Computed values

Task: estimate the PBE0-D3(BJ)//ωB97X-D3(BJ) result for dissociative ionization of gas-phase XeF2 by electron impact to give XeF⁺ + F + 2e⁻ (remark: not checked against measurements).
Answer: thermodynamic threshold (T = 0 K) 12.84 eV